1. CdF2·2H2O (C2221): r2SCAN+D4 density ρ 3.78 g/cm^3, E_hull (compound itself excluded from the hull) 24 meV/atom